{"formula": "aqueous-phase attack of the OH⁻ ion that cleaves the Si–N bond of Si(OH)₃-NH₂ (a cluster representing silicon nitride)", "case": "no further explicit waters, etchant at 1 mol/L, associative path", "xc": "LC-ωPBE-D3(BJ)/SMD//B3LYP-D4", "remark": "this method missed its lab check; in ωB97M-V/SMD it lies below a neighboring minimum, so is no barrier from that side; with so few waters the separated reactants lie too high, so the etchant seems too reactive", "G_rel(TS2) at 25 °C (Si–N bond rupture, isolated reactants = 0) [kJ mol⁻¹]": -13.5}